Calculated properties

- BiSb2Sc3 (Immm, No. 71): r2SCAN+rVV10 mean Bader basin volume (Sc) 12.4 Å³, mean Bader basin volume (Bi) 39.5 Å³, mean Bader basin volume (Sb) 38.8 Å³